Relaxed structures from a DFT study of La on Hf's site next to interstitial H in HfO2 (Pca21)

They can include metastable forms, forms that only their symmetry keeps from distorting, and reference structures, such as a clean host or a free molecule. Many lattices were held, and may come from another functional. Learned potentials proposed many of the starting structures, and made any amorphous part.

A supercell with the defect (1 H, 31 Hf, 1 La and 64 O atoms, charge -2), relaxed in r2SCAN:
97
Lattice="10.4922 0 0 0 5.0301 10.1176 5.2461 -10.0602 0" pbc="T T T"
Hf 8.08 -6.21 0.007
Hf 13.292 -6.191 0.007
Hf 10.678 -3.854 0.001
Hf 2.781 -1.152 0.052
O 6.623 -0.241 1.241
O 9.29 0.181 1.242
O 6.65 -5.237 1.268
O 11.904 -5.227 1.276
O 4.025 -4.817 1.277
O 9.288 -4.841 1.256
O 1.381 -0.185 1.285
O 4.012 0.22 1.278
O 11.177 -7.904 1.73
O 5.929 -7.89 1.844
O 8.567 -7.184 1.843
O 13.857 -7.217 1.755
O 11.178 -2.882 1.836
O 5.942 -2.921 1.876
O 8.559 -2.155 1.852
O 3.235 -2.118 1.961
Hf 7.708 1.141 2.421
Hf 10.343 -6.212 2.533
Hf 7.692 -3.864 2.534
Hf 5.053 -1.217 2.474
Hf 10.326 -1.181 2.533
Hf 2.441 1.187 2.529
Hf 5.04 -6.188 2.553
Hf 12.938 -3.881 2.588
O 6.493 -0.243 3.742
O 6.448 -5.234 3.803
O 11.661 -5.207 3.81
O 3.806 -4.875 3.827
O 9.085 -4.851 3.761
O 1.221 -0.195 3.792
O 3.848 0.186 3.762
O 9.082 0.193 3.766
O 12.395 -7.843 4.01
O 7.134 -7.893 4.329
O 9.77 -7.216 4.321
O 14.998 -7.211 4.401
O 7.187 -2.9 4.386
O 12.404 -2.84 4.365
O 4.568 -2.165 4.361
O 9.797 -2.143 4.371
Hf 5.473 1.132 4.921
Hf 8.034 -6.191 5.04
Hf 2.815 -1.16 5.026
Hf 5.395 -3.883 5.077
Hf 10.661 -3.851 5.095
Hf 8.04 -1.184 5.05
Hf 10.653 1.16 5.053
Hf 13.198 -6.373 5.191
O 6.64 -5.247 6.329
O 12.025 -5.043 6.265
O 14.562 -4.859 6.347
O 9.178 -4.747 6.261
O 6.593 -0.212 6.297
O 11.885 -0.217 6.304
O 4.052 0.246 6.285
O 9.223 0.211 6.299
O 6.478 2.336 6.253
O 3.207 2.787 6.779
O 5.944 -2.877 6.908
O 11.181 -2.842 6.924
O 3.348 -2.116 6.852
O 8.544 -2.123 6.907
O 11.153 2.111 6.893
O 8.633 2.887 7.048
Hf 15.619 -6.198 7.604
Hf 7.723 -3.874 7.586
Hf 13.008 -3.813 7.595
Hf 5.091 -1.138 7.571
Hf 10.302 -1.142 7.584
Hf 2.428 1.137 7.568
Hf 7.606 1.149 7.623
La 5.195 3.666 7.627
H 5.564 1.422 8.083
O 9.12 0.241 8.847
O 6.506 -5.222 8.864
O 11.885 -5.126 8.913
O 9.072 -4.793 8.911
O 14.419 -4.794 8.851
O 6.589 -0.361 8.877
O 11.706 -0.191 8.853
O 3.82 0.157 8.853
O 12.427 -2.811 9.4
O 4.566 -2.151 9.387
O 9.805 -2.144 9.395
O 1.946 2.167 9.395
O 7.211 2.176 9.444
O 7.208 -2.905 9.471
O 9.855 2.911 9.484
O 4.533 2.892 9.8
Hf 10.665 -3.864 10.083
Hf 5.447 -3.829 10.106
Hf 5.446 1.125 10.073
Hf 8.097 3.887 10.104

A supercell with the defect (1 H, 31 Hf, 1 La and 64 O atoms, charge -2), relaxed in HSE06:
97
Lattice="10.4922 0 0 0 5.0301 10.1176 5.2461 -10.0602 0" pbc="T T T"
Hf 8.078 -6.211 0.011
Hf 13.293 -6.194 0.013
Hf 10.677 -3.849 0.006
Hf 2.783 -1.156 0.06
O 9.299 0.174 1.248
O 6.665 -5.223 1.274
O 11.917 -5.214 1.278
O 9.3 -4.851 1.257
O 4.04 -4.829 1.278
O 1.393 -0.174 1.291
O 6.636 -0.227 1.252
O 4.027 0.207 1.284
O 11.189 -7.89 1.72
O 13.865 -7.226 1.746
O 5.939 -7.878 1.831
O 8.577 -7.198 1.827
O 11.187 -2.867 1.821
O 8.568 -2.165 1.839
O 5.95 -2.904 1.857
O 3.246 -2.128 1.951
Hf 7.71 1.148 2.436
Hf 10.34 -6.213 2.537
Hf 7.689 -3.858 2.54
Hf 5.055 -1.22 2.487
Hf 10.325 -1.183 2.539
Hf 2.442 1.19 2.536
Hf 5.04 -6.192 2.56
Hf 12.937 -3.877 2.594
O 6.432 -5.222 3.808
O 11.642 -5.19 3.808
O 3.792 -4.887 3.828
O 9.065 -4.866 3.761
O 1.208 -0.186 3.798
O 6.478 -0.228 3.754
O 3.835 0.177 3.769
O 9.069 0.181 3.771
O 12.387 -7.831 4.011
O 7.126 -7.881 4.316
O 9.763 -7.227 4.305
O 14.992 -7.224 4.386
O 7.177 -2.887 4.373
O 12.396 -2.83 4.354
O 4.559 -2.178 4.351
O 9.786 -2.158 4.357
Hf 5.467 1.139 4.936
Hf 8.033 -6.195 5.047
Hf 2.814 -1.165 5.036
Hf 5.395 -3.879 5.087
Hf 10.661 -3.847 5.103
Hf 8.041 -1.188 5.06
Hf 10.654 1.164 5.061
Hf 13.201 -6.376 5.196
O 6.651 -5.241 6.336
O 12.033 -5.041 6.269
O 9.188 -4.758 6.265
O 6.606 -0.205 6.307
O 11.9 -0.206 6.31
O 4.064 0.227 6.288
O 9.242 0.195 6.301
O 6.474 2.342 6.258
O 14.574 -4.868 6.351
O 3.36 -2.131 6.842
O 3.229 2.769 6.763
O 5.955 -2.869 6.896
O 11.191 -2.831 6.908
O 8.555 -2.136 6.896
O 0.675 2.124 6.879
O 8.648 2.87 7.022
Hf 15.619 -6.202 7.611
Hf 7.726 -3.874 7.594
Hf 13.007 -3.811 7.603
Hf 5.095 -1.142 7.578
Hf 10.305 -1.147 7.592
Hf 2.43 1.144 7.575
Hf 7.604 1.154 7.628
La 5.198 3.671 7.638
H 5.554 1.416 8.076
O 9.108 0.232 8.849
O 6.498 -5.214 8.868
O 11.876 -5.114 8.923
O 9.064 -4.8 8.919
O 14.41 -4.803 8.855
O 6.582 -0.352 8.887
O 11.695 -0.178 8.855
O 3.813 0.147 8.854
O 12.418 -2.796 9.384
O 4.56 -2.162 9.377
O 9.796 -2.153 9.384
O 1.934 2.179 9.382
O 7.198 2.198 9.421
O 7.2 -2.896 9.458
O 9.842 2.902 9.47
O 4.516 2.877 9.777
Hf 10.665 -3.857 10.095
Hf 5.449 -3.826 10.112
Hf 5.446 1.13 10.075
Hf 8.095 3.89 10.113

A supercell with the defect (1 H, 31 Hf, 1 La and 64 O atoms, charge -2), relaxed in PBEsol:
97
Lattice="10.4922 0 0 0 5.0301 10.1176 5.2461 -10.0602 0" pbc="T T T"
Hf 8.085 -6.208 0.006
Hf 13.293 -6.192 0.007
Hf 10.68 -3.855 -0.001
Hf 2.782 -1.152 0.05
O 6.621 -0.243 1.243
O 9.29 0.182 1.246
O 6.649 -5.239 1.273
O 11.903 -5.228 1.282
O 4.024 -4.815 1.283
O 9.287 -4.84 1.263
O 1.38 -0.186 1.29
O 4.013 0.219 1.282
O 11.178 -7.906 1.731
O 5.93 -7.89 1.841
O 8.57 -7.184 1.84
O 13.857 -7.216 1.756
O 11.179 -2.884 1.834
O 8.56 -2.155 1.847
O 5.943 -2.919 1.866
O 3.236 -2.118 1.955
Hf 7.706 1.139 2.419
Hf 10.342 -6.211 2.532
Hf 7.691 -3.865 2.533
Hf 5.052 -1.216 2.473
Hf 10.325 -1.181 2.53
Hf 2.439 1.186 2.527
Hf 5.039 -6.187 2.554
Hf 12.938 -3.882 2.587
O 6.495 -0.244 3.744
O 6.451 -5.234 3.808
O 11.665 -5.212 3.817
O 3.807 -4.873 3.835
O 9.089 -4.848 3.768
O 1.223 -0.197 3.797
O 3.849 0.188 3.766
O 9.083 0.195 3.77
O 12.394 -7.848 4.016
O 7.134 -7.893 4.327
O 9.769 -7.216 4.317
O 14.998 -7.209 4.397
O 7.185 -2.899 4.381
O 12.404 -2.842 4.363
O 4.567 -2.164 4.357
O 9.797 -2.143 4.367
Hf 5.475 1.133 4.92
Hf 8.039 -6.19 5.04
Hf 2.816 -1.159 5.025
Hf 8.044 -1.183 5.048
Hf 5.397 -3.882 5.076
Hf 10.662 -3.853 5.095
Hf 10.654 1.16 5.051
Hf 13.198 -6.374 5.193
O 6.641 -5.246 6.334
O 12.02 -5.046 6.273
O 9.183 -4.751 6.27
O 6.592 -0.208 6.298
O 11.884 -0.217 6.309
O 4.05 0.248 6.288
O 9.224 0.212 6.304
O 6.474 2.345 6.258
O 14.56 -4.857 6.353
O 3.349 -2.114 6.85
O 3.215 2.789 6.777
O 5.946 -2.875 6.904
O 11.184 -2.841 6.921
O 8.546 -2.123 6.902
O 11.156 2.112 6.888
O 8.636 2.885 7.043
Hf 15.619 -6.197 7.603
Hf 7.722 -3.874 7.585
Hf 13.007 -3.812 7.594
Hf 5.09 -1.131 7.569
Hf 10.302 -1.14 7.581
Hf 2.429 1.139 7.566
Hf 7.602 1.15 7.62
La 5.194 3.669 7.632
H 5.558 1.411 8.067
O 6.506 -5.222 8.869
O 11.882 -5.127 8.915
O 9.072 -4.796 8.914
O 14.418 -4.794 8.856
O 6.59 -0.362 8.882
O 11.708 -0.194 8.858
O 3.821 0.16 8.858
O 9.121 0.243 8.853
O 12.425 -2.814 9.4
O 4.565 -2.149 9.385
O 9.805 -2.144 9.39
O 1.942 2.167 9.391
O 7.203 2.18 9.432
O 7.209 -2.905 9.468
O 9.853 2.911 9.48
O 4.529 2.887 9.785
Hf 10.665 -3.865 10.082
Hf 5.449 -3.828 10.104
Hf 5.447 1.12 10.072
Hf 8.097 3.888 10.101

A supercell with the defect (1 H, 31 Hf, 1 La and 64 O atoms, charge -2), relaxed in RPBE:
97
Lattice="10.4922 0 0 0 5.0301 10.1176 5.2461 -10.0602 0" pbc="T T T"
Hf 8.085 -6.209 0.001
Hf 2.782 -1.15 0.039
O 6.607 -0.261 1.224
O 9.279 0.19 1.232
O 6.629 -5.258 1.26
O 11.888 -5.245 1.272
O 4.005 -4.8 1.271
O 9.272 -4.826 1.254
O 1.367 -0.202 1.275
O 3.995 0.238 1.267
O 11.158 -7.926 1.745
O 13.845 -7.202 1.767
O 5.912 -7.909 1.864
O 8.551 -7.162 1.866
O 5.922 -2.948 1.907
O 11.161 -2.906 1.86
O 8.541 -2.137 1.873
O 3.217 -2.102 1.973
Hf 7.704 1.135 2.401
Hf 5.038 -6.184 2.544
Hf 10.345 -6.213 2.527
Hf 7.694 -3.871 2.525
Hf 5.051 -1.218 2.458
Hf 10.325 -1.18 2.523
Hf 2.439 1.184 2.518
Hf 12.939 -3.885 2.578
O 6.511 -0.263 3.725
O 6.469 -5.252 3.795
O 11.688 -5.232 3.814
O 3.825 -4.857 3.823
O 9.111 -4.829 3.762
O 1.236 -0.209 3.783
O 3.864 0.199 3.751
O 9.097 0.212 3.757
O 12.408 -7.86 4.014
O 9.78 -7.202 4.339
O 15.011 -7.188 4.424
O 7.205 -2.92 4.405
O 12.421 -2.857 4.384
O 4.585 -2.143 4.379
O 9.816 -2.121 4.393
O 1.904 2.148 4.351
Hf 5.48 1.127 4.903
Hf 8.039 -6.189 5.033
Hf 2.815 -1.155 5.015
Hf 8.042 -1.18 5.037
Hf 10.65 1.159 5.041
Hf 5.397 -3.884 5.062
Hf 10.661 -3.855 5.087
Hf 13.192 -6.369 5.187
O 6.626 -5.255 6.319
O 12.002 -5.054 6.268
O 14.543 -4.845 6.337
O 9.174 -4.742 6.262
O 6.578 -0.218 6.282
O 11.867 -0.231 6.295
O 9.2 0.234 6.295
O 4.039 0.276 6.28
O 6.473 2.337 6.253
O 3.185 2.819 6.812
O 5.926 -2.891 6.924
O 11.165 -2.857 6.946
O 3.328 -2.092 6.87
O 8.527 -2.105 6.921
O 11.131 2.092 6.914
O 8.609 2.912 7.088
Hf 15.619 -6.194 7.595
Hf 7.722 -3.874 7.575
Hf 13.005 -3.816 7.584
Hf 5.087 -1.132 7.56
Hf 10.298 -1.137 7.571
Hf 2.426 1.135 7.557
Hf 7.602 1.149 7.62
La 5.188 3.659 7.616
H 5.574 1.43 8.081
O 14.431 -4.78 8.843
O 11.721 -0.211 8.847
O 3.832 0.176 8.848
O 9.135 0.255 8.843
O 6.519 -5.235 8.854
O 11.889 -5.152 8.894
O 9.086 -4.791 8.893
O 6.597 -0.375 8.862
O 12.443 -2.84 9.424
O 4.58 -2.131 9.403
O 9.82 -2.131 9.409
O 1.966 2.145 9.417
O 7.226 -2.922 9.492
O 7.232 2.141 9.481
O 9.879 2.929 9.506
O 4.566 2.918 9.818
Hf 10.664 -3.874 10.066
Hf 5.447 -3.83 10.097
Hf 13.292 -1.16 10.114
Hf 5.444 1.121 10.069
Hf 10.682 1.171 10.111
Hf 8.098 3.881 10.089
